Simulation summary

germanium (100)-(2×1) with a single bromine on each dimer atom, etch step (*Ge)2(*GeBr)GeBr + F(g) → (*Ge)2GeBrF + *GeBr• (F• breaking the Ge-Ge dimer bond), cell area 1.28 nm² by r²SCAN+rVV10 → d_Ge-F (new bond, product) 1.76 Å
the gas-phase dissociation BCl2(NiPr2) → BCl(NiPr2) + Cl by ωB97M-V//ωB97X-D3(BJ) (remark: not checked against measurements) → bond strength (BDE, 0 K) 5.16 eV
theta-alumina, N-vacancy pair (NO–VAl), charge -3, spin 1/2, on the Al site with 4 O at a mean 1.77 Å and the O site with 3 Al at a mean 1.83 Å, about Cs symmetry, nucleus: N with 2 Al at 1.92 Å, part of the defect and with the most spin by PBEsol on HSE06 geometries → ¹⁴N isotropic hyperfine coupling constant 28.3 MHz, ¹⁴N dipolar HFCC A_dip (A∥ = A_iso + 2A_dip) 38.2 MHz, ¹⁴N NQCC 4.96 MHz, atomic spin population (Voronoi partitioning) 0.861 electrons
bromine-doped cubic-phase ZnS (F-43m) (Br on 1.56% of S sites, 4.0×10²⁰ Br atoms per cm³), neutral dopants in a periodic supercell, undoped r2SCAN lattice parameters, without SOC by LAK on r²SCAN geometries (remark: not checked against measurements) → theoretical energy gap of the pure host crystal 3.191 eV
Al(111) with Cu in a quarter of its top layer by RPBE (remark: the added element's arrangement is assumed) → work function φ 3.9 eV
Si0.5Ge0.5(100) surface with OH on the dimer Si and H on the dimer Ge, in a zigzag pattern along each row, band of the rock of CH3 bonded to N (mixed with the antisymmetric deformation of CH3 bonded to N; the highest in wavenumber of 3 such; 3 modes per cell) at the reacting site after the step O-H* + Hf(NMe2)4 → O-Hf(NMe2)3* + HNMe2, simulation cell of 1.2 nm² by GGA-PBEsol (remark: not checked against measurements; one random arrangement of the alloy; the product may have lower forms; rough, from few k-points) → infrared band strength per cell, summed over the two in-plane axes 170 km/mol
monoclinic gallium oxide, Ba-on-Ga substitution (BaGa), 1 × 10²⁰ defects per cm³ on tetrahedral gallium sites, each of charge -1, excluding scattering by free electrons and holes, mean over crystal directions by HSE06 (partly with r²SCAN force constants) + T-matrix and Boltzmann transport (remark: the same calculation in r2SCAN missed its lab check on dopants that give free carriers) → κ_lat at 300 K with the defects modeled as pure mass disorder 15.1 W/m-K
monoclinic zirconia (P21/c, monoclinic), vanadium-on-Zr substitution, charge 0, spin 1/2, about C1 symmetry, nucleus: O with 1 V at 1.76 Å and 2 Zr at 2.27 to 2.28 Å, 1.76 Å from the atom with the most spin by r²SCAN on HSE06 geometries → electric quadrupole interaction constant eQV_zz/h of O-17 -1.57 MHz, atomic spin population (Voronoi partitioning) -0.050 electrons
C diffusing along the Σ11 (113)[1-10] STGB of fcc Cu by r2SCAN meta-GGA (remark: this method missed its lab check) → [1-10] diffusion activation energy, migration plus any defect formation 1.34 eV, [33-2] diffusion activation energy, migration plus any defect formation 1.42 eV, activation energy in the easiest direction minus the bulk value 0.18 eV, effective boundary activation energy with segregation, Qgb + E_seg, minus the bulk activation energy (lowest-Q direction) -0.58 eV
zinc-blende aluminum arsenide, Si-Te pair (SiAl–TeAs), charge 0, C3v symmetry, local vibrational mode: the 3rd highest of 3, in a phonon gap by HSE06 at r²SCAN's lattice (remark: its lab check passed, but had no case like this) → harmonic wavenumber for a supercell of 64 lattice sites with single-k-point sampling 248 1/cm
non-crystalline Ga-Zn oxide of metal composition Ga:Zn = 2:1, O atom (bonded to 2 Ga and 1 Zn; 2.83 Å from the defect) at interstitial H (charge -1; as H on metal; nearest metals Ga at 1.6 Å, Ga at 2.7 Å, Zn at 3.0 Å, Zn at 3.0 Å and Ga at 3.1 Å) by LAK on r²SCAN geometries (remark: such values missed their lab check; a learned potential made the glass; usually not the lowest form at this charge) → ¹⁷O quadrupolar coupling constant C_Q 5.02 MHz
reactant-side complex (gas-phase ligand exchange, IrHF5 + BH3 → IrH2F4 + BH2F), quartet state by PBE0-D3(BJ)//ωB97X-D3(BJ) (remark: not checked against measurements; strong spin-orbit coupling is left out) → H_rel (298 K, separated reactants as zero) -122.0 kJ/mol
bare GaAs(110), Al atom (bonded to 2 C and Cl, and to As of the surface) of intact adsorbed AlMe2Cl, coverage 0.74 per nm² by PBEsol ΔSCF on r²SCAN+rVV10 geometries (remark: its lab check passed, but had no case like this; its calibration, in a metal, may not carry over) → Al 2p3/2 binding energy (referenced to the vacuum level of the adsorbate-free surface, calibrated to one measured line) 78.02 eV
non-crystalline In-Ga oxide of metal composition In:Ga = 1:2, Ga atom (bonded to 5 O; 3.23 Å from the defect) at an O vacancy holding one H (charge -1; as H on metal; the missing O was bonded to 1 In and 2 Ga; nearest metals Ga at 1.7 Å, Ga at 1.9 Å, In at 2.2 Å, In at 3.2 Å and Ga at 3.5 Å) by r2SCAN meta-GGA (remark: not checked against measurements; a learned potential made the glass; the structure isn't a minimum in HSE06; metals trap two of the electrons, and in HSE06 such forms are almost never as stable as charge +1; without the cell's charged background, about 0.2 eV higher per unit of positive charge; with the core hole its sign may differ) → Ga 1s XPS binding energy shift (initial-state approximation) referenced to the mean of all Ga sites in the defect-free film 0.17 eV, initial-state gallium 1s core-electron binding energy minus that of the same atom without the defect -0.02 eV
InGaZnO4 (amorphous, 6.9 surface OH per nm²), surface Ga atom (bonded to 4 O, and to N of the adsorbate; 1.0 Å below the adsorbate-free surface's top heavy atom) beside the adsorbed product of the step O-Zr(NMe2)3* + H2O → O-Zr(NMe2)2(OH)* + HNMe2 (earlier: Zr(NMe2)4 binds at O-H and loses NMe2 as HNMe2), θ = 0.86 nm⁻² by r²SCAN ΔSCF on r²SCAN+rVV10 geometries (remark: its lab check passed, but had no case like this; one small patch, and a learned potential made the glass; the surface is metastable, as it has a lower form; the product may have lower forms) → Ga 2p3/2 relative binding energy (substrate line set to zero) 0.06 eV, initial-state contribution to the substrate-referenced gallium 2p3/2 binding-energy shift -0.15 eV, screening component of the substrate-referenced gallium 2p3/2 binding-energy shift 0.21 eV
HfO2 on Si(001), O atom (bonded to 3 Hf at 2.00 to 2.12 Å; 2.6 Å from the defect's centre; 3.8 Å into the amorphous HfO2 from the interface) at an O vacancy (charge 0; 3.2 Å into the amorphous HfO2 from the interface) in a stack by r²SCAN ΔSCF on HSE06 geometries (remark: atoms' shifts narrowly missed their lab check; one small model of the interface) → O 1s core-level shift (CLS) referenced to the same atom in the defect-free cell -0.03 eV
3C-silicon carbide, Na-on-C substitution (NaC), q = +2, S = 1/2, Na relaxed off-site, no electron-phonon scattering, defect density 1e20 cm⁻³ by HSE06 (partly with r²SCAN force constants) + T-matrix and Boltzmann transport (remark: the same calculation in r2SCAN missed its lab check on dopants that give free carriers; the defect's scattering is probably a little low; leaves out scattering by the defect's spin or reorientation; from a small supercell, whose images affect the defect strongly; rough, as an atom is too loosely held to be harmonic) → average phonon-defect scattering rate at 2 THz due to force-constant changes only 53 ns⁻¹, average phonon-defect scattering rate at 3 THz due to force-constant changes only 31 ns⁻¹, average phonon-defect scattering rate at 4 THz due to force-constant changes only 54 ns⁻¹, average phonon-defect scattering rate at 6 THz due to force-constant changes only 110 ns⁻¹, average phonon-defect scattering rate at 8 THz due to force-constant changes only 160 ns⁻¹, average phonon-defect scattering rate at 12 THz due to force-constant changes only 150 ns⁻¹
normal As-As bond with an extra H atom near the Al2O3/In0.5Ga0.5As(001) interface with As termination, interface 2: In0.5Ga0.5As(001)/Al2O3, lower In0.5Ga0.5As face, As termination, 1.2 Å into In0.5Ga0.5As by TASK (remark: one site in one model; one charge is only metastable; the passivant doesn't stay bonded at the defect; includes a wider rearrangement of the stack; the same calculation in HSE06 missed its lab check) → Et − Ev (+2/+1), In0.5Ga0.5As -1.98 eV
amorphous oxide with a metal composition of In:Ga:Zn = 2:1:3, O atom (bonded to 1 In, 1 Ga and 2 Zn; 2.72 Å from the defect) at an O vacancy (charge +2; the missing O was bonded to 3 In and 1 Zn; nearest metals In at 2.2 Å, Zn at 2.4 Å, In at 2.4 Å, In at 2.5 Å and Zn at 2.8 Å) by HSE06 on r²SCAN geometries (remark: such values missed their lab check; a learned potential made the glass; the sign means little, as η is near 1) → ¹⁷O quadrupolar coupling constant C_Q -2.93 MHz
dicobalt hexacarbonyl tert-butylacetylene adsorbed on bare Ta(110), coverage 0.81 per nm², intact by r²SCAN+rVV10 (remark: partly dissociated, with a bond stretched by over 18%; at best metastable, as a reacted form is lower in r2SCAN+rVV10) → Q_Bader(adsorbate), net -6.77 e, work function shift upon adsorption -0.37 eV
O interstitial near the amorphous HfO2/amorphous In2O3 interface, a-In2O3 side, 1.4 Å from interface 1, nearest neighbors 2 In and 1 O (q = +2), 4 In (q = -2) by r2SCAN meta-GGA (remark: one site in one model; the glass itself may hold the carrier; not converged with the cell's size; the same calculation in HSE06 missed its lab check) → (0/-2) charge transition level above the VBM of amorphous In2O3 0.87 eV
gas-phase ligand exchange via proton transfer YCl3 + (CH3)3CNH2 → Y((CH3)3CNH)Cl2 + HCl by ωB97X-D3(BJ) → length of the reacting Y–Cl bond in the first reactant 2.43 Å, Mayer bond order (MBO) of the reactive Y–Cl bond in the first reactant 1.02, q_Hirshfeld(Y) in the first reactant 0.87 e, bond distance d(H–N) (reactant 2, reacting bond) 1.02 Å, Mayer bond order of the reacting H-N bond in the second reactant 0.99
SiO2(101) (α-cristobalite, 4.9 single silanols/nm²), band of the bend of OH bonded to Ru and Si (mixed with the bend of CH bonded to two C and Ru; one mode per cell) at the reacting site after the step Ru(chd)(CO)3 → Ru(chd)(CO)2* + CO (chd = 1,3-cyclohexadiene), simulation cell of 1.6 nm² by GGA-PBEsol (remark: not checked against measurements; the product may have lower forms) → per-cell infrared absorption intensity for light polarized normal to the surface 40 km/mol
single adsorbed magnesium atom on the uncovered (100) facet of c-TaN in its distorted geometry by transition-state theory on RPBE with rev-vdW-DF2's prefactor (remark: the same calculation in r2SCAN+rVV10 missed its lab check on barriers; a soft, vacancy-free slab, unlike the real crystal) → adatom hop rate per path along the second-easiest diffusion direction at 25 °C 5e+06 s⁻¹, adatom hop rate per path along the second-easiest diffusion direction at 100 °C 7.6e+07 s⁻¹, adatom hop rate per path along the second-easiest diffusion direction at 250 °C 1.7e+09 s⁻¹, adatom hop rate per path along the second-easiest diffusion direction at 400 °C 9.4e+09 s⁻¹
the fifth transition state in the aqueous cleavage of the Si-O bond of Si(OSiH3)F2-OSiH3 (a cluster model of SiO2) by F⁻, 6 further explicit waters, etchant at 1 mol/L, associative path; at this point: Si-O breaks by ωB97M-V/SMD//B3LYP-D4 → Si-O Wiberg bond order (bond to the leaving group) 0.15, IAO partial charge of the central Si 1.95 e, IAO charge on the leaving O -0.88 e
aqueous reaction SiF3-N(SiH3)2 + HF2⁻ (Si–N scission, SiN_x cluster model), 1 extra explicit H2O, 1 M etchant, associative mechanism by r²SCAN-D4/SMD//B3LYP-D4 (remark: this method missed its lab check; no saddle was found, so a constrained structure stands in for it; in ωB97M-V/SMD it lies below a neighboring minimum, so is no barrier from that side; with so few waters the separated reactants lie too high, so the etchant seems too reactive) → ΔG of TS1 for Si-F bond formation at 25 °C with respect to the separate reactants 28.3 kJ/mol
the aqueous conversion of [Pb(C2H4NO2)(OH)(H2O)] (distorted seesaw, singlet, ligand bound by 1 amine N and 1 carboxyl O) to [Pb(C2H4NO2)(OH)] (trigonal pyramidal, singlet, ligand bound by 1 amine N and 1 carboxyl O), balanced by liquid water; ligand, in any protonation state: glycinate by r²SCAN-D4/SMD//B3LYP-D4 with no outer waters (remark: not checked against measurements) → ΔG°(25 °C) -2.6 kJ/mol
InSb (F-43m) at a substitutional C doping level of 9.0×10²⁰ cm⁻³ (Sb-site dopant fraction x = 6.25%), neutral dopant repeated periodically, cell clamped at the dopant-free r2SCAN+rVV10 lattice, SO coupling ignored by LAK on r²SCAN geometries (remark: the same calculation in HSE06 missed its lab check) → optical effective mass of holes m*_opt 0.430 m_e, bare free-carrier plasmon energy 1.70 eV
silicon (100) surface in the 2×1 reconstruction with one iodine atom at each end of every dimer, etch step (*Si)2(*SiI)SiI + H2O(g) + H2O(g) → (*Si)2(*SiI)Si(OH) + HI(g) + H2O(g) (H2O replacing I, with a second H2O as the proton's relay), in-plane cell area of 1.18 nm² by HSE06-D3(BJ)//r²SCAN+rVV10 (remark: includes the strain of a crowded layer; its k-points omit Γ, so the gap may be too wide) → theoretical E_gap (thin slab, incl. surface states, before reaction) 1.85 eV, energy of the highest occupied state of the initial slab, referenced to vacuum -5.86 eV, E_LUMO − E_vac of the slab before reaction -4.02 eV, theoretical energy gap Eg of the thin slab with its surface states at the transition state 1.76 eV, theoretical thin-slab band gap including surface states after the reaction step and removal of any gaseous product 1.81 eV, E_HOMO of the reacted slab (E_vac = 0, any gas product removed) -5.80 eV
all-amorphous HfO2-on-InGaZnO4 stack, Ga atom (bonded to 4 O at 1.93 to 2.12 Å; 1.5 Å from the defect's centre; 1.8 Å into the amorphous InGaZnO4 from the interface) at an O vacancy (charge 0; 0.9 Å into the amorphous InGaZnO4 from the interface) in a stack by r²SCAN ΔSCF on HSE06 geometries (remark: atoms' shifts narrowly missed their lab check; one small model of the interface) → Ga 2p XPS peak shift toward higher binding energy from the average position inside the amorphous InGaZnO4 before the defect is introduced -0.64 eV
redox pair [WO2Cl(OH)2(H2O)]⁻ (oxidized form) / [WOCl(OH)4]²⁻ (reduced form) in aqueous solution by PBE0-D3(BJ)/SMD//B3LYP-D4 with 12 explicit outer waters (remark: the method's mean absolute error on like measurements is 0.19 V) → E° vs SHE -0.92 V
homogeneous gas-phase protolytic reaction between NbF5 and CH3SH producing Nb(CH3S)F4 and HF by ωB97X-D3(BJ) → length of the reacting Nb–F bond in the first reactant 1.87 Å, Mayer bond order (MBO) of the reactive Nb–F bond in the first reactant 0.93, q_Hirshfeld(Nb) in the first reactant 1.16 e, bond distance d(H–S) (reactant 2, reacting bond) 1.34 Å, Mayer bond order of the reacting H-S bond in the second reactant 0.98